Computed values

(10-12)-oriented C14 Os₂Zr surface by DFT (PBE) → surface energy per unit area 2.57 J/m2
(111)-oriented AlPt₃ surface (space group Fm-3m) by DFT (r2SCAN) → surface energy per unit area 1.33 J/m2
(11-20)-oriented W₃Cs₂P₃ surface (space group P-6m2) by DFT (PBE) → surface energy per unit area 0.35 J/m2
(11-20)-oriented Mo₆CaS₈ surface (space group R-3) by DFT (r2SCAN) → surface energy per unit area 0.52 J/m2
(21-30)-oriented TiHgN₂ surface (space group P6₃/mmc) by DFT (r2SCAN) → surface energy per unit area 0.82 J/m2
(110)-oriented Be₁₂W surface (space group I4/mmm) by DFT (r2SCAN) → surface energy per unit area 2.46 J/m2
(11-20)-oriented Pt₄Er₅ surface (space group R-3m) by DFT (r2SCAN) → surface energy per unit area 1.18 J/m2
Ho5Ir3 (space group P63/mcm), (0001) surface, another cut by DFT (r2SCAN) → surface energy per unit area 1.14 J/m2
(11-22)-oriented AuRaAs surface (space group P-6m2) by r²SCAN+rVV10 → surface energy per unit area 0.72 J/m2
(010)-oriented Sn₃CuRu₂Nb₃ surface (space group Imm2), different surface termination by DFT (r2SCAN) (remark: may be polar) → surface energy per unit area 1.97 J/m2
ScAlF6 (space group R-3), (10-14) surface by r²SCAN+rVV10 → surface energy per unit area 1.14 J/m2
LuAlO3 (space group Pnma), (001) surface by r²SCAN+rVV10 → surface energy per unit area 2.14 J/m2
(010)-oriented Hg₂MgBaS₄ surface (space group I222) by r²SCAN+rVV10 → surface energy per unit area 0.39 J/m2
BaSi₂ (barium disilicide) (space group P6/mmm), (11-21) face by DFT (PBE) → surface energy per unit area 0.42 J/m2
(100)-oriented PtBaP surface (space group P2₁3) by DFT (r2SCAN) → surface energy per unit area 0.76 J/m2
(001)-oriented Ru₂SrGe₂ surface (space group I4/mmm), different surface termination by DFT (r2SCAN) → surface energy per unit area 1.11 J/m2
(20-21)-oriented h-RuHfP surface by DFT (r2SCAN) → surface energy per unit area 1.89 J/m2
(311)-oriented AlZrOs₂ surface (space group Fm-3m) by DFT (r2SCAN) → surface energy per unit area 2.48 J/m2
(0001)-oriented Th₂KSi₆ surface (space group P6/mmm) by DFT (PBE) → surface energy per unit area 0.41 J/m2
(0001)-oriented ZrTh₂CsAs₄ surface (space group R-3m) by DFT (r2SCAN) → surface energy per unit area 0.41 J/m2
(211)-oriented Zn₄P₆ON₁₂ surface (space group I-43m) by DFT (r2SCAN) → surface energy per unit area 2.00 J/m2
(103)-oriented Cu₂LiP₂ surface (space group I4/mmm) by r²SCAN+rVV10 → surface energy per unit area 0.96 J/m2
(0001)-oriented OsRe₄TiN₂ surface (space group R-3m), different surface termination by DFT (r2SCAN) → surface energy per unit area 2.97 J/m2
(001)-oriented Au₁₃Cu₅Cs₂ surface (space group C2/m) by DFT (PBE) → surface energy per unit area 0.26 J/m2
(0001)-oriented Cu₂HfAs₂ surface (space group P-3m1) by r²SCAN+rVV10 → surface energy per unit area 0.72 J/m2
(01-12)-oriented Al₄Co₂CaSi₃ surface (space group P-3m1), spin polarization neglected by DFT (r2SCAN) → surface energy per unit area 1.18 J/m2
(10-11)-oriented GaPt₃Ca₂ surface (space group R-3m) by DFT (r2SCAN) → surface energy per unit area 1.30 J/m2
NbOCl₃ (niobium oxytrichloride) (space group C2/c), (100) face by r²SCAN+rVV10 → surface energy per unit area 0.13 J/m2
(110)-oriented Bi₂Pd₃S₂ surface (space group I2₁3) by DFT (r2SCAN) → surface energy per unit area 0.59 J/m2
NaGaCl2 (space group Cmcm), (110) surface by r²SCAN+rVV10 (remark: perhaps lowered by a distortion) → surface energy per unit area 0.22 J/m2
(110)-oriented Hg₂YLu surface (space group Fm-3m) by DFT (r2SCAN) → surface energy per unit area 1.05 J/m2
(10-12)-oriented CuBaAs surface (space group P6₃/mmc) by DFT (PBE) → surface energy per unit area 0.55 J/m2